First-principles data

compound & symmetry & system & method & remark & net spin within the atom's Voronoi cell [electrons] \\
\hline
HfO2 & Pca21 & Al on Hf's site next to N on O's site, charge +3, spin 1/2, on the O site with 3 Hf at a mean 2.10 Å, about C1 symmetry, nucleus: Hf with 7 O at 2.08 to 2.28 Å, 3.01 Å from the atom with the most spin & DD-PBE0 on HSE06 geometries & the electron may be partly the host's own & 0.002 \\
diamond cubic silicon & - & Sn$_\text{Si}$–Cu$_\text{i}$, charge 0, spin 1/2, about C2v symmetry, nucleus: Cu with 9 Si at 2.44 to 2.79 Å and 1 Sn at 2.77 Å, part of the defect and with the most spin & r²SCAN on HSE06 geometries & probably depends on the cell's size & 0.102 \\